compound	space group	case	theory	result
C8H20I4N2O2Pb	C2/c	-	r²SCAN+rVV10	energy above the convex hull 132 meV/atom; cohesive energy 3.92 eV per atom; mass density 3.18 g/cm^3; ΔE_f with SOC -0.324 eV per atom
As6 Ti1 Y5	C2/m, No. 12	-	r2SCAN	mean Bader charge on yttrium atoms 1.79 e; mean Bader charge on titanium atoms 1.58 e; mean Bader charge on arsenic atoms -1.76 e
Ba2CmTiO6	Fm-3m, No. 225	-	r2SCAN	total moment μ_tot 6 μB per formula unit; magnetisation μ_0M 0.47 T; spin polarisation at the Fermi level 100 %
Ag1 Ir1 La2 Zn1	P21/m, No. 11	-	r2SCAN	real part of the dielectric constant at a wavelength of 633 nm -2.2; imaginary part of the relative permittivity at 633 nm 16
Co1 Ga1 Sn2 Te1	P4/mmm, No. 123	-	r2SCAN	5p-projected local density of states at the Fermi level per eV per tellurium atom 0.098
As2 P1	Cm, No. 8	-	r²SCAN+rVV10	closest As–P contact distance 2.36 Å; As–As nearest-neighbor distance 2.45 Å
As26 Ga27 N1	F-43m, No. 216	-	r2SCAN	N-site V_zz 0.00 ×10²¹ V/m²
Ba2 Cr1 O6 Ta1	Fm-3m, No. 225	-	r²SCAN+U	O-site V_zz 4.34 ×10²¹ V/m²; η of the EFG at O 0.01; magnitude of the O quadrupole coupling constant 2.69 MHz; highest nuclear quadrupole resonance frequency of oxygen 0.806 MHz
MnRhSb	F-43m	-	r²SCAN with spin–orbit coupling	Mn orbital moment for magnetization along the a axis 0.015 Bohr magnetons; Rh orbital moment for magnetization along the a axis 0.028 Bohr magnetons
La2 Ni1 Pt3 Sb4	P-4m2, No. 115	121Sb Mössbauer spectrum	r2SCAN	site-averaged isomer shift δ_IS (rel. to InSb) 0.94 mm/s
C10H8Cl2N2S2Sn	C2/c, No. 15	-	r²SCAN+rVV10	N 2p orbital occupancy per atom 3.6; occupied N 2p band center relative to the valence band maximum -5.22 eV; H 1s orbital occupancy per atom 0.7; occupied H 1s band center relative to the valence band maximum -6.21 eV; Sn 5s orbital occupancy per atom 1.1; occupied Sn 5s band center relative to the valence band maximum -7.90 eV
Ba3 Bi2 Sb2 Zn2	C2/m, No. 12	-	r²SCAN+rVV10	5d-projected local density of states at the Fermi level per eV per barium atom 0.11; 3d-projected local density of states at the Fermi level per eV per zinc atom 0.006; 6s-projected local density of states at the Fermi level per eV per bismuth atom 0.003; 6p-projected local density of states at the Fermi level per eV per bismuth atom 0.26; 5s-projected local density of states at the Fermi level per eV per antimony atom 0.015; 5p-projected local density of states at the Fermi level per eV per antimony atom 0.24
Ga2 Mg1 O6 Sn1	R3, No. 146	-	HSE06	computed E_gap 4.30 eV
Fe1 Pt1 V2	P4/mmm, No. 123	-	r2SCAN	imaginary dielectric function ε_2 (interband only) at 3 eV 20; imaginary dielectric function ε_2 (interband only) at 5 eV 9.6
B1 La1 N1 Ni1	P4/nmm, No. 129	-	r2SCAN	elastic shear modulus 61.1 GPa; Young's modulus (Y) 162 GPa; ν 0.33; mass density 7.12 g/cm^3; bulk modulus of elasticity 158 GPa; universal elastic anisotropy index 0.93
Tl2NiInF6	Fm-3m	-	r²SCAN+U	effective DOS N_v (T = 300 K) 1.6e+20 per cm³